rev-vdW-DF2 predicts that cyclo[CH(SiCl3)CHCHCHCH] adsorbed on Si-terminated C54-TiSi2(111) (remark: this method missed its lab check) has an adsorption energy (negative if bound) of -0.78 eV and a formation energy (against HCl(g), SiH4(g), CH4(g) and H2(g)) of 2.66 eV.
DFT-r2SCAN gives a Ga atom (bonded to 4 O; 3.76 Å from the defect) at an O vacancy holding one H (charge +1; as H on metal; the missing O was bonded to 2 Ga and 1 Zn; nearest metals Ga at 1.9 Å, Zn at 2.4 Å, Ga at 2.9 Å, Ga at 3.0 Å and In at 3.5 Å) in amorphous InGaZnO4 (remark: such values missed their lab check; a learned potential made the glass) a quadrupole coupling C_Q of ⁷¹Ga of 14.1 MHz and a field-gradient asymmetry η of 0.58.
rev-vdW-DF2 gives the reaction SiN(CH3)2* + H* → HN(CH3)2* + Si* on Si-terminated tetragonal WSi2(112) (remark: not checked against measurements) a reaction energy (each species adsorbed separately) of 0.04 eV.
r2SCAN ΔSCF on r2SCAN+rVV10 geometries predicts that a surface Zr atom (bonded to 6 O; 1.1 Å below the surface's top heavy atom; one of 4 alike) of clean m-ZrO2(001) (remark: its lab check passed, but had no case like this; the surface is metastable, as it has a lower form; its calibration, in a metal, may not carry over; less sure for a transition metal in a compound) has a core-level Zr 3d5/2 binding energy (from the vacuum level, calibrated to one measured line) of 187.10 eV.
DFT-r2SCAN gives the Ag_Zn defect in zincite (zinc oxide) a distance from the Ag atom to its nearest neighbour, O (charge 0) of 2.11 Å, a displacement of the Ag atom from the lattice site (charge 0) of 0.03 Å, a distance from the Ag atom to its nearest neighbour, O (charge -1) of 2.26 Å and a displacement of the Ag atom from the lattice site (charge -1) of 0.16 Å.
rev-vdW-DF2 gives the surface step CH3CHC(O)CCHC* + O* → CH2CHC(O)CCHC* + OH* on the (110) face of molybdenum (remark: not checked against measurements) a reaction energy (each species adsorbed separately) of 0.55 eV.
HSE06 on r2SCAN geometries predicts that a Ga atom (bonded to 6 O; 3.22 Å from the defect) at an O vacancy (charge +2; the missing O was bonded to 1 In and 2 Ga; nearest metals Ga at 1.8 Å, In at 2.3 Å, Ga at 2.7 Å, Ga at 2.8 Å and In at 3.2 Å) in amorphous In-Ga mixed oxide with a molar In-to-Ga ratio of 1:1 (remark: such values missed their lab check; a learned potential made the glass; includes a lasting rearrangement of the glass) has a quadrupole coupling C_Q of ⁷¹Ga of -11.2 MHz.
r2SCAN-D4//ωB97X-D3(BJ) predicts that the gas-phase dissociative electron attachment e⁻ + AlMe(dmae) → AlMe + dmae⁻ (dmae: 2-dimethylaminoethoxo) (remark: not checked against measurements) has a thermochemical threshold energy at 0 K of 2.51 eV.
HISS + transition-state theory with a kT/h prefactor predicts that a regular Si-O bond near the interface of monoclinic HfO2(001) on amorphous SiO2 (0.6 Å into the amorphous SiO2 from interface 1, total charge 0, reaction: Si-O + H2 → Si-H + H-O) (remark: one path at one site in one model; the bonds that change differ from those named; may include a change elsewhere in the stack; more than one step, with one saddle converged; not checked against measurements) has a log10 of the zero-point-corrected forward rate per second (at 125 °C) of -19.9, a log10 of the zero-point-corrected forward rate per second (at 400 °C) of -6.3, a log10 of the zero-point-corrected reverse rate per second (at 125 °C) of -3.7 and a log10 of the zero-point-corrected reverse rate per second (at 400 °C) of 3.3.
transition-state theory on rev-vdW-DF2//r2SCAN+rVV10 predicts that the reaction AlMe2(OiPr) → AlMe(OiPr)* + Me* (AlMe2(OiPr) = isopropoxodimethylaluminium) on Ru (0001), bare (lateral cell area 1.01 nm², under 10 Pa of gas) (remark: this method missed its lab check on sticking probabilities; an upper limit; no saddle was found) has a log10 of the reaction probability per collision (250 °C) of 0.0.
harmonic transition-state theory on rev-vdW-DF2 gives CCCC* → CCC* + C* on Si-terminated PtSi(011) (b < a < c setting) (remark: this method missed its lab check on barriers; the surface itself rearranges) a log10 of the forward rate constant in s⁻¹ (200 °C) of -17.8, a log10 of the forward rate constant in s⁻¹ (300 °C) of -12.5, a log10 of the forward rate constant in s⁻¹ (400 °C) of -8.8 and a log10 of the backward rate constant in s⁻¹ (300 °C, per site at unit coverages) of 6.4.
r2SCAN+rVV10 gives single Re atom on freestanding pristine monolayer 1T-ZrS2 (at its final position after adsorption) a Bader charge of Re of 0.44 e, a Hirshfeld moment of Re of 0.77 μB, a net spin moment of 1 μB, a shortest Re-S distance of 2.27 Å and a shortest Re-Zr distance of 2.87 Å.